Calculated properties

Ir<sub>3</sub>Cr (Pm-3m), tantalum atom occupying an iridium lattice site, sublattice concentration 1/24; PBEsol+DMFT; long-time d-shell moment in the paramagnet (maximum over sites) 1.264 Bohr magnetons; largest instantaneous d-shell magnetic moment 2.378 Bohr magnetons
Al<sub>5</sub>Ag<sub>3</sub> (P1), neutral missing aluminum atom (site 3 of 5), 32-site supercell, μ_Ag at the Ag-rich limit; HSE06 hybrid DFT (remark: doubtful: it includes the strain energy of another functional's geometry); E<sub>form</sub> 0.76 eV
Cs<sub>2</sub>SeO<sub>3</sub> (P-3m1); r²SCAN+D3(BJ); calculated band-gap energy 4.64 eV
RbAlS2 (C2), neutral S vacancy (4-fold site), 32-atom cell, from the pure elements; HSE06 hybrid DFT (remark: doubtful: it includes the strain energy of another functional's geometry); E<sub>form</sub> 3.65 eV
Cs2AuAs (Cmcm), neutral Cs vacancy, 32-atom cell; DD-RSH-CAM (remark: doubtful); net spin magnetization integrated over the cell 1 Bohr magnetons
Y6Al2O (Fm-3m); DFT (PBEsol); formation enthalpy -0.86 eV atom⁻¹
Ga8N (I4/mmm); SevenNet-0 (machine-learned potential); formation enthalpy 0.11 eV atom⁻¹
Nb3B2 (P4/mbm); DFT (PBEsol); cell volume per atom 12.4 Å3/atom
Al<sub>2</sub>CuAgS<sub>4</sub> (I-42m), (100) face, film 10.6 angstroms in thickness; DFT (PBEsol); valence band maximum below the vacuum level 5.93 eV
double perovskite ScCa<sub>2</sub>SbO<sub>6</sub>, (010) face, film 11.3 angstroms in thickness; HSE06 hybrid DFT; calculated minimum direct band gap 4.067 eV
HgMgS<sub>2</sub> (Pna2<sub>1</sub>), (100) face, film 14.2 angstroms in thickness; optB86b-vdW; valence band maximum below the vacuum level 6.13 eV
ScSbO<sub>4</sub> (P2<sub>1</sub>/c), (001) face, film 10.5 angstroms in thickness; DFT-LDA; valence band maximum below the vacuum level 6.94 eV
ZnLiNaSe2 (C2/m), (110) slab, 15.2 Å slab; HISS; calculated band-gap energy 3.17 eV
monoclinic Pt<sub>3</sub>Si, (110) face, film 13.6 angstroms in thickness; DFT (PBEsol); mean density of states in a window of roughly ±0.2 eV centred on E<sub>F</sub> 0.536 states/eV per atom
ZnCuAs (F-43m), (110) face, film 8.1 angstroms in thickness; DFT-LDA; calculated band-gap energy 0.00 eV
SnV<sub>3</sub>Se<sub>8</sub> (P-3m1); BEEF-vdW (remark: doubtful: the cell and its end members may not have kept one structure); mixing enthalpy with respect to P-3m1 SnSe<sub>2</sub> and P-3m1 VSe<sub>2</sub> 78.72 meV/atom
Pt<sub>2</sub>W (Immm), beryllium atom occupying a platinum lattice site, sublattice concentration 1/18; HSE06 hybrid DFT; substitution energy E<sub>sub</sub> 1.14 eV
Sn<sub>3</sub>Au<sub>8</sub>Ba<sub>3</sub> (C2/m); rMS-RPBEl; mean density of states in a window of roughly ±0.4 eV centred on E<sub>F</sub> 0.404 states/eV per atom
Ti2VMo5 (I4/mmm); DFT (PBEsol); mean density of states in a window of roughly ±0.4 eV centred on E<sub>F</sub> 1.006 states/eV per atom
Ir<sub>5</sub>TiSc<sub>4</sub> (P4/mmm), (110) face, film 4.4 angstroms in thickness; r2SCAN meta-GGA; surface energy 1.88 J/m^2
Ta<sub>3</sub>Li<sub>2</sub>N<sub>5</sub> (C2/m); r2SCAN meta-GGA; formation enthalpy -1.30 eV atom⁻¹
Cs2CrF6 (Fm-3m), (110) surface, 9.4 Å film; r2SCAN meta-GGA (remark: doubtful: the reference from which the result counts may be unsound); surface energy 0.07 J/m^2
SnSi3O8 (C2), neutral Si vacancy (site 1 of 2), 24-atom cell; r2SCAN meta-GGA; average outward breathing displacement of the defect's nearest neighbours -0.229 Å; largest displacement of a host atom 0.591 Å
Sc3Rh4Ga (R-3m), Si substituting for Ga, 1 in 4; HSE06 hybrid DFT; mean density of states in a window of roughly ±0.4 eV centred on E<sub>F</sub> 0.263 states/eV per atom